Simulation summary

We ran r2SCAN+U on RbK2CrF6 (space group P21/c) and found that its saturation magnetization is 0.20 T.
When Ni3AuBi8 (space group R-3) is calculated with r2SCAN, the average Bader charge of Ni is -0.25 e, the average Bader charge of Au is -0.66 e and the average Bader charge of Bi is 0.18 e.
We ran r2SCAN+rVV10 on PtTe2 (platinum ditelluride) (space group P63mc) and found that its density of states at the Fermi level is 0.30 per eV per atom.
When Ti2RuRh (space group P4/mmm) is calculated with r2SCAN, the volume per atom is 14.5 Å3/atom.